First-principles data

Within r2SCAN+rVV10, fcc Cu(100) grown on marcasite-type CuSe₂(010) is found to have a W_sep of 1.62 J m⁻², a shortest nearest-neighbor distance across the interface of 2.37 Å and a contact potential difference Φ(Cu) − Φ(CuSe₂) of -0.64 eV.
Within r2SCAN+rVV10 with HSE06 band edges, the 2D heterostructure GaGeTe/In2Se3-oct (remark: unreliable, as it has next to no gap; this method failed a lab check: barrier for holes) is found to have a hole barrier from In₂Se₃-oct into GaGeTe of -1.011 eV.
Within DFT-r2SCAN, the amorphous Al₀.₅Ga₀.₅O₁.₀₉N₀.₂₇/4H-SiC insulator-semiconductor interface (remark: a learned potential made the glass) is found to have a density of the insulating layer of 3.874 g/cc and a high-frequency dielectric constant of the insulator of 3.257.
Within r2SCAN+rVV10 with HSE06 band edges, F-43m ZrCoBi(110) on F-43m GaSb(110) is found to have a hole barrier from ZrCoBi into GaSb of -0.20 eV and an electron barrier from GaSb into ZrCoBi of 0.49 eV.
cubic Mo₃Ga(100)/tetragonal PtS(101) was studied in r2SCAN+rVV10 with HSE06 band edges (remark: this method failed a lab check: a barrier's change between two metals on one substrate), where its n-type barrier height equals 0.68 eV and its p-type barrier height equals 0.89 eV.
fcc Pt(111) grown on rhombohedral Bi₃Se₄(0001) was studied in r2SCAN+rVV10, where its W_sep equals 1.87 J m⁻², its shortest nearest-neighbor distance across the interface equals 2.45 Å and its contact potential difference Φ(Pt) − Φ(Bi₃Se₄) equals 1.09 eV.
Within DFT-r2SCAN, a film of Al on InAlAs₂(110) is found to have an interface energy E_int of 0.93 J m⁻².
Within r2SCAN+rVV10 with HSE06 band edges, fcc Ag(110)/cubic Ca₃SnO(110) (remark: this method failed a lab check: a barrier's change between two metals on one substrate) is found to have an n-type barrier height of 0.71 eV and a p-type barrier height of -0.47 eV.
Within r2SCAN+rVV10, CsCl-type NdHg(100) grown on tetragonal CaO₂(001) (remark: this method failed a lab check: work of separation) is found to have a W_sep of 9.45 J m⁻².
cubic Ba₃SnO(111) grown on wurtz-stannite Cu₂HgSiSe₄(010) was studied in r2SCAN+rVV10 (remark: this method failed a lab check: work of separation), where its W_sep equals 1.21 J m⁻².
a film of Ti₅Si₃ on α-Ga₂O₃(11-20) was studied in r2SCAN with HSE06 band edges (remark: this method failed its lab check), where its n-type barrier height equals 0.83 eV and its p-type barrier height equals 3.80 eV.
Within r2SCAN+rVV10 with HSE06 band edges, tetragonal BiOBr(001) on tetragonal SrS₂(001) is found to have a hole barrier from BiOBr into SrS₂ of -2.37 eV.
Within r2SCAN+rVV10 with HSE06 band edges, Im-3m Fe(100) on I-42d AgGaS2(101) (remark: this method failed a lab check: a barrier's change between two metals on one substrate) is found to have an n-type barrier height of 1.24 eV and a p-type barrier height of 1.03 eV.
Within r2SCAN+rVV10, cubic SrTiO₃(110) (distorted by relaxation) grown on rutile IrO₂(100) (remark: an idealized interface; this method failed its lab check) is found to have a clamped-ion inverse interface capacitance of 2.7 m²/F and an extra SiO₂-equivalent thickness with electronic screening only of 0.9 Å.
Within r2SCAN+rVV10, P63/m AcCl3(10-10) on P63/m PrBr3(10-10) is found to have a W_sep of 0.49 J m⁻², a shortest nearest-neighbor distance across the interface of 3.02 Å and an interfacial dipole shift of -0.07 eV.
Within r2SCAN+rVV10 with HSE06 band edges, hexagonal Hf(0001)/orthorhombic InGaN₂(010) [wurtzite (10-10)] (remark: this method failed a lab check: a barrier's change between two metals on one substrate) is found to have an n-type barrier height of 0.11 eV and a p-type barrier height of 1.49 eV.